compound & space group & theory & reflectance at a wavelength of 450 nm [%] & reflectance at a wavelength of 550 nm [%] & reflectance at a wavelength of 633 nm [%] & reflectance at a wavelength of 650 nm [%] \\
\hline
hexagonal TiIr$_{3}$B$_{4}$ & P6$_{3}$/m & r2SCAN & 48 & 50 & 52 & 52 \\
orthorhombic ScZr$_{2}$Cu & Immm & r2SCAN & 55 & 55 & 58 & 59 \\